Calculated properties

r2SCAN predicts that an ordered substitutional alloy with C occupying 1/16 of the Si sites in silicon (Fd-3m) (neutral Si15C cell of symmetry F-43m, in shear on (111) along [11-2], other stresses relaxed) has an interatomic distance of the Si-Si neighbours stretched most by the load at 0% strain in shear of 2.383 Å, an interatomic distance of the Si-Si neighbours stretched most by the load at 1.4% strain in shear of 2.386 Å, an interatomic distance of the Si-Si neighbours stretched most by the load at 3.5% strain in shear of 2.391 Å, an interatomic distance of the Si-Si neighbours stretched most by the load at 7% strain in shear of 2.401 Å, an interatomic distance of the Si-Si neighbours stretched most by the load at 10.5% strain in shear of 2.414 Å and an interatomic distance of the Si-Si neighbours stretched most by the load at 14% strain in shear of 2.429 Å.
r2SCAN gives molybdenum disilicide (I4/mmm) (C11b structure, under a constant hydrostatic pressure of 8 GPa, in tension along [100], other stresses relaxed, stress and strain counted from the hydrostatic state) (remark: past the first instability in r2SCAN) a length of the most stretched Si–Si bond at 15% tensile strain of 2.710 Å, a length of the most stretched Si–Si bond at 16% tensile strain of 2.718 Å, a length of the most stretched Si–Si bond at 17.5% tensile strain of 2.730 Å and a length of the most stretched Si–Si bond at 20% tensile strain of 2.745 Å.
r2SCAN predicts that cobalt disilicide (Fm-3m) (fluorite-type structure, in compression along [110], other stresses relaxed) (remark: past the first instability in r2SCAN) has a d(Si–Si) of the most stretched bond at a compressive strain of 14% of 3.244 Å, a d(Si–Si) of the most stretched bond at a compressive strain of 16% of 3.302 Å, a d(Si–Si) of the most stretched bond at a compressive strain of 18% of 3.365 Å, a d(Si–Si) of the most stretched bond at a compressive strain of 20% of 3.418 Å, a d(Si–Si) of the most stretched bond at a compressive strain of 21% of 3.448 Å and a d(Si–Si) of the most stretched bond at a compressive strain of 22% of 3.480 Å.